compound; symmetry; method; shear modulus μ [GPa]; Young modulus [GPa]
U3O7F; Amm2; r²SCAN+U; 68; 181
GeSeS; P21/c; r²SCAN+rVV10; 10; 26
K3Ca(BO3)2; C2/m, monoclinic; r2SCAN; 22; 55
KSi2N3; Cmc2_1, orthorhombic; r2SCAN; 134; 328
ScZr4N5; C2/m, monoclinic; r2SCAN; 164; 406
KLaTiNbO6; F-43m, cubic; r2SCAN; 102; 259
CdSb4O9; P2/c, monoclinic; r2SCAN; 44; 114
Hf4ZrN4; I4/m, tetragonal; r2SCAN; 128; 325
Y4Zr3O12; P1; r2SCAN; 79; 207
CuBe2GaTe4; I-4, tetragonal; r2SCAN; 35; 87
Chevrel-phase Mo3Te4; -; r²SCAN+rVV10; 16; 42
TaGe; P213; PBEsol; 99; 253